Compound  System  Theory  N-O bond length in the molecule [Å]  Greatest distance by which a membrane atom is displaced [Å]  M_tot (spin) [μ_B]
lone NO molecule on free-standing monolayer h-BN with a 10-atom double-hexagon pore, one H bonded to each of its 8 edge atoms  the relaxed defect's two sides differ, and one is called the upper, in its physisorption well on the upper side on the way in  r²SCAN+rVV10  1.158  0.44  1